Computed values

transition-state theory on rev-vdW-DF2//r²SCAN+rVV10 run on α-cristobalite SiO2(101) with 4.9 single silanols per nm², reaction O-AlCl2* + H2 → O-AlHCl* + HCl (co-reactant's ligand exchange; following O-H* + AlCl3 → O-AlCl2* + HCl; the grafted Al is bonded to one O and one OH of the surface), 1.63 nm² cell (remark: r2SCAN+rVV10 missed its lab check on barriers) finished: log10 of the reaction rate per free site (s⁻¹) from the gas phase at 1 Torr and 100 °C = -20.0, log10 of the reaction rate per free site (s⁻¹) from the gas phase at 1 Torr and 200 °C = -15.0, log10 of the reaction rate per free site (s⁻¹) from the gas phase at 1 Torr and 300 °C = -11.8, log10 of the reaction rate per free site (s⁻¹) from the gas phase at 1 Torr and 400 °C = -9.6
transition-state theory on HSE06-D3(BJ)//r²SCAN+rVV10 with a ωB97M-V cluster correction run on H-terminated Ge(111), reaction Si2Cl6(g) + H* → SiCl3* + SiHCl3(g) (exchange with a surface group; the two bonds swap partners) at a surface Ge atom, 1.25 nm² surface cell (remark: not checked against measurements) finished: log10 of the reaction rate per free site in s⁻¹ from the gas at 1 Torr and 300 °C = -14.8, log10 of the reaction rate per free site in s⁻¹ from the gas at 1 Torr and 400 °C = -12.4, log10 of the reaction rate per free site in s⁻¹ from the gas at 1 Torr and 500 °C = -10.7, log10(k/s⁻¹) from the adsorbed state at 300 °C = -6.4, log10(k/s⁻¹) from the adsorbed state at 400 °C = -3.6, log10(k/s⁻¹) from the adsorbed state at 500 °C = -1.5
transition-state theory on ωB97M-V//r²SCAN+rVV10 with a CCSD(T) cluster correction run on H-terminated Si(111), reaction Ga(CH3)3(g) + H* → Ga(CH3)2* + CH4(g) (exchange with a surface group; the two bonds swap partners) at a surface Si atom, 1.15 nm² surface cell (remark: not checked against measurements) finished: log10 of the reaction rate per free site in s⁻¹ from the gas at 1 Torr and 400 °C = -7.7, log10 of the reaction rate per free site in s⁻¹ from the gas at 1 Torr and 600 °C = -5.9, log10 of the reaction rate per free site in s⁻¹ from the gas at 1 Torr and 800 °C = -4.7, log10 of the reaction rate per free site in s⁻¹ from the gas at 1 Torr and 1000 °C = -3.8, log10(k/s⁻¹) from the adsorbed state at 400 °C = 1.4, log10(k/s⁻¹) from the adsorbed state at 600 °C = 3.8